Compound; Case; Theory; Remark; Result
initially bare Si0.5Ge0.5(100), with buckled dimers (p(2×2)), after adsorbing 4.9 Br per nm²; reaction Br(g) → Br(surface), 1.23 nm² surface cell; RPBE//r2SCAN+rVV10; "r2SCAN+rVV10 missed its lab check on metals; one random arrangement of the alloy"; mean reaction energy (from zero up to this coverage) -2.80 eV
amorphous InGaZnO4 of low density (4.75 g/cm³); "O atom (bonded to 2 In and 2 Zn; 2.66 Å from the defect) at an O vacancy (charge +2; the missing O was bonded to 3 In and 1 Ga; nearest metals In at 2.0 Å, Ga at 2.2 Å, In at 2.4 Å, In at 2.8 Å and Zn at 3.5 Å)"; LAK on r2SCAN geometries; "such values missed their lab check; a learned potential made the glass"; quadrupole coupling C_Q of ¹⁷O -3.81 MHz
a-Ta2O5 (4.7 OH/nm²); "reaction O-H* + HfCl4 → O-HfCl3* + HCl at a full inhibitor layer of ethanol (bound by EtOH + OH* → C2H5O* + H2O; 4.7 per nm²), less one molecule per cell,, 1.27 nm² supercell, gas pressure 10 Pa"; transition-state theory on optB88-vdW//r2SCAN+rVV10; "not checked against measurements; one patch of a glass that a learned potential made; the slab has a lower form; with estimated vibrations"; "log10 of the net rate per site in s⁻¹, ignoring competing reactions (150 °C) 4.2; log10 of the net rate per site in s⁻¹, ignoring competing reactions (250 °C) 4.1; log10 of the net rate per site in s⁻¹, ignoring competing reactions (350 °C) 4.1"
water-induced Si-C bond scission in the Si(OH)3-CH(SiH3)2 cluster model of SiC or SiCO in aqueous solution; microsolvated by 3 additional waters, in pure water, associative channel; ωB97M-V/C-PCM//B3LYP-D4; this method missed its lab check; "Gibbs energy of the reactant complex relative to the separated reactants (25 °C) 9.3 kJ/mol; Gibbs energy of the intermediate relative to the separated reactants (adduct, 25 °C) 116.9 kJ/mol; Gibbs energy of the second transition state relative to the separated reactants (Si-C breaks and 3 H transfers, 25 °C) 166.2 kJ/mol; Gibbs energy of the product complex relative to the separated reactants (25 °C) -59.9 kJ/mol"
CHCO(ads) → CCO(ads) + H(ads) on the Cu(111) surface; -; harmonic transition-state theory on optB88-vdW//rev-vdW-DF2; the same calculation in rev-vdW-DF2 missed its lab check on barriers; "log10 of the forward rate constant in s⁻¹ (200 °C) 3.8; log10 of the forward rate constant in s⁻¹ (300 °C) 5.4; log10 of the forward rate constant in s⁻¹ (400 °C) 6.5; log10 of the backward rate constant in s⁻¹ (300 °C, per site at unit coverages) 5.4"
decomposition of adsorbed Mo(NH2)I to adsorbed MoI and NH2 over the Mo/N-terminated (001) surface of β-Mo2N; -; harmonic transition-state theory on RPBE//rev-vdW-DF2; the program warned about an electronic state; "log10 of the forward rate constant in s⁻¹ (200 °C) 0.6; log10 of the forward rate constant in s⁻¹ (300 °C) 2.8; log10 of the forward rate constant in s⁻¹ (400 °C) 4.3"
gas-phase reaction Mo(NtBu)2(NH2)2 → Mo(NtBu)2(NH2) + NH2; -; PBE0-D3(BJ); not checked against measurements; "bond dissociation enthalpy at 298 K 348.4 kJ/mol; reaction entropy at 298 K and 1 bar 170 J/(mol K)"
SiGe (F-43m) with P on 1.56% of the Si sites (3.7×10²⁰ cm⁻³); ordered alloy, periodic array of neutral dopants, at the undoped r2SCAN lattice, no spin-orbit coupling; r2SCAN meta-GGA; not checked against measurements; Fermi level above the conduction band edge (undoped host with as many electrons in jellium) 0.150 eV